First-principles data

According to MACE-MPA-0 (machine-learned potential), Cu3Au-type MnNi$_{3}$ (biaxially strained by -1% in the (111) plane) has an E(ε) − E(0) of 2.974 meV atom⁻¹ and a mean in-plane stress σ$_{∥}$ (positive = tensile) of -4.262 GPa.

According to GGA-PBEsol, AlLa$_{2}$O$_{6}$Sc in Fm$\bar{3}$m has a ΔE$_{f}$ of -3.4 eV per atom.

At the rSCAN level, LiO$_{4}$V$_{2}$ spinel shows a magnetic moment per atom of 0.4 Bohr magnetons per atom.

At the GGA-PBE level, BiNiO$_{3}$ in R3c (ferromagnetic) shows a cell parameter a of 5.500 Å, a unit-cell edge length c of 13.39 Å, a D$_{calc}$ of 8.968 g/cm3 and a mean NN distance of 2.046 Å.

At the HSE level, CdIMgP in P3m1 (biaxially strained by +1% in the (0001) plane) shows a theoretical minimum direct band gap of 1.164 eV.

According to HSE, I$_{6}$MoV in P$\bar{3}$1m has a magnetic moment per atom of 0.6 Bohr magnetons per atom.

According to GGA-PBEsol, NbSn in P6$_{3}$mc has a mean density of states in a window of roughly ±0.2 eV centred on E$_{F}$ of 1.374 states/eV per atom.

According to r²SCAN, MoNbTaW$_{5}$ in R3m (+1.6% biaxial strain in (0001), no Poisson relaxation) has an E(ε) − E(0) of 15.41 meV atom⁻¹ and a mean in-plane stress σ$_{∥}$ (positive = tensile) of 9.428 GPa.

According to PBEsol+D3(BJ), InSbPAs in Pmm2 (remark: doubtful: it includes the strain energy of another functional's geometry) has a ΔE$_{f}$ of 0.0 eV per atom.

According to GGA-PBEsol, AsPPt$_{10}$Tl$_{2}$ in Pmmm (-1.6% [100] uniaxial strain) has a cell parameter a of 3.925 Å, a lattice constant b of 7.141 Å, a unit-cell edge length c of 8.052 Å, a D$_{calc}$ of 18.14 g/cm3, a mean NN distance of 2.546 Å and a minimum first-shell coordination distance d$_{min}$ of Pt of 2.415 Å.

At the GGA-PBEsol level, HfN$_{5}$Ta$_{2}$Ti$_{2}$ in R3m (remark: doubtful) shows a mean density of states in a window of roughly ±0.2 eV centred on E$_{F}$ of 0.364 states/eV per atom.

According to PET-OMAD-S (machine-learned potential), Al$_{2}$CoNi in P4/mmm (+2.4% biaxial strain in (100), no Poisson relaxation) has an E(ε) − E(0) of 14.40 meV atom⁻¹ and a mean in-plane stress σ$_{∥}$ (positive = tensile) of 7.928 GPa.